According to RPBE//rev-vdW-DF2, the Rh(hfac)(CO)2* → Rh(CF3C(O)CC(CF3)O)(CO)2* + H* step on a rhodium(211) surface precovered with 5.6 oxygen atoms per nm² (1.78 nm² cell, hfac: hexafluoroacetylacetonate) (remark: the reactant is unbound in this method, so this means little) has an activation barrier from the adsorbed reactant of 2.00 eV.
At the r2SCAN+rVV10//rev-vdW-DF2 level, the reaction AlH3(N(CH3)3)* → AlH3* + N(CH3)3* on Al/Ni-terminated NiAl(110) precovered with 2.4 dmap per nm² (1.64 nm² cell, dmap: 1-dimethylamino-2-propoxide) (remark: the same calculation in rev-vdW-DF2 missed its lab check on clean surfaces' barriers; the layer has a lower arrangement that the search missed; the barrier may be far too high, as the path may not begin at the reactant's lowest pose) shows an activation barrier from the adsorbed reactant of 0.77 eV.
According to RPBE//rev-vdW-DF2, MoF5* dissociation to MoF4* + F* over F-precovered (14.5 nm⁻²), Si-terminated tetragonal MoSi2(112) (cell cross-section 1.24 nm^2) (remark: the surface itself rearranges; the layer rearranges into a lower form than its reference; an adsorbed state may be short-lived; it may split as it lands; the layer has a lower arrangement that the search missed; counts from the reactant's rearranged layer; the top may be too high, as its layer is in a higher form than the reactant's; may include a further rebuilding of the surface) has an activation barrier from the adsorbed reactant of 3.13 eV.
At the rev-vdW-DF2 level, the reaction SiH2Cl2* → SiHCl2* + H* on Co/Si-terminated CoSi(100) precovered with 2.6 acac per nm² (1.56 nm² cell, acac: acetylacetonate) (remark: this method missed its lab check on clean surfaces' barriers; it may split as it lands) shows an activation barrier from the adsorbed reactant of 0.26 eV.
According to r2SCAN+rVV10//rev-vdW-DF2, the reaction Si3H8* → SiH3SiH2* + SiH3* on Si-terminated IrSi(011) (axes b < a < c) precovered with 7.6 Si per nm² (cell cross-section 1.57 nm^2) (remark: the same calculation in rev-vdW-DF2 missed its lab check on clean surfaces' barriers) has an activation barrier from the adsorbed reactant of 0.66 eV, a reverse activation barrier from the separately adsorbed products of 2.06 eV and an energy of the transition state relative to the gas-phase reactant of 0.06 eV.
At the rev-vdW-DF2 level, the reaction Al(CH3)3I* → Al(CH3)2I* + CH3* on Mo(111) (remark: this method missed its lab check; only an estimate, as no saddle converged; further bonds break past the saddle; the top lies below the separated reactants or products) shows an activation barrier from the adsorbed reactant of -0.08 eV.
According to RPBE//rev-vdW-DF2, CH3CH(CH)O* → CH3CHCH* + O* on the Si/Ti-terminated C54-TiSi2(131) surface (lattice parameters a < b < c) has an activation barrier from the adsorbed reactant of 0.69 eV.
According to r2SCAN+rVV10//rev-vdW-DF2, HCO* → CH* + O* on Hf/N-terminated HfN(100) (remark: the same calculation in rev-vdW-DF2 missed its lab check) has an activation barrier from the adsorbed reactant of 1.31 eV.
At the r2SCAN+rVV10//rev-vdW-DF2 level, the reaction Ir(cod)(Cp)* → Ir(cyclo[CCHCHCHCH])(cod)* + H* on Ir(111) precovered with 1.2 (Cp) per nm² (1.61 nm² cell, cod: 1,5-cyclooctadiene) (remark: the same calculation in rev-vdW-DF2 missed its lab check on clean surfaces' barriers) shows an activation barrier from the adsorbed reactant of 0.17 eV.
According to rev-vdW-DF2, (CH3)3CNH2(ads) → CH3C(CH2)(CH3)NH2(ads) + H(ads) on chd-precovered (1.9 nm⁻²) Ru(0001) (1.59 nm² cell, chd: 1,3-cyclohexadiene) (remark: this method missed its lab check on clean surfaces' barriers) has an activation barrier from the adsorbed reactant of 0.65 eV.
At the RPBE//rev-vdW-DF2 level, the reaction Cu(P(CH3)3)(Cp)* → Cu(P(CH3)3)* + (Cp)* on Al-terminated θ-CuAl2(001) precovered with 16.4 H per nm² (1.83 nm² cell) (remark: the surface itself rearranges; the layer rearranges into a higher form than its reference, and a lower one may exist; the saddle has no imaginary mode on a rigid slab; may include a further rebuilding of the surface; the reactant is unbound in this method, so this means little; the top lies below the separated reactants or products) shows an activation barrier from the adsorbed reactant of -0.50 eV.
At the optB88-vdW//rev-vdW-DF2 level, Al(CH3CH(CH2)CH3)3* → Al(CH3CH(CH2)CH3)2* + CH3CH(CH2)CH3* on the Al-terminated (100) surface of RuAl with 3.7 Cl/nm² preadsorbed (cell cross-section 1.61 nm^2) (remark: the same calculation in rev-vdW-DF2 missed its lab check on clean surfaces' barriers) shows an activation barrier from the adsorbed reactant of 0.69 eV, an energy of the transition state relative to the gas-phase reactant of -1.51 eV and an energy of the transition state less that on the clean surface, both relative to the gas of -0.35 eV.
According to r2SCAN+rVV10//rev-vdW-DF2, SiH3N(C(CH3)(NCH(CH3)2))(CH(CH3)2)* → SiH2N(C(CH3)(NCH(CH3)2))(CH(CH3)2)* + H* on the Ni/Si-terminated NiSi(111) surface (remark: the same calculation in rev-vdW-DF2 missed its lab check; a lower, chelated state may have been missed) has an activation barrier from the adsorbed reactant of 0.19 eV.
According to RPBE//rev-vdW-DF2, Ta(CH3O)5(NH2)* → Ta(CH3OH)(CH3O)4(NH)* on the N-terminated ε-TaN(10-11) surface (remark: the barrier may be far too high, as the path may not begin at the reactant's lowest pose; only an estimate, as no saddle converged) has an activation barrier from the adsorbed reactant of 0.50 eV.
At the rev-vdW-DF2 level, the surface reaction NH2(a) → NH(a) + H(a) on the Si termination of HfSi(210) (unit cell axes b < c < a) (remark: this method missed its lab check) shows an activation barrier from the adsorbed reactant of 0.97 eV.
At the r2SCAN+rVV10//rev-vdW-DF2 level, the reaction Al(CH3CH(CH2)CH3)* → Al* + CH3CH(CH2)CH3* on Al-terminated D023-ZrAl3(110) (remark: the same calculation in rev-vdW-DF2 missed its lab check) shows an activation barrier from the adsorbed reactant of 0.84 eV.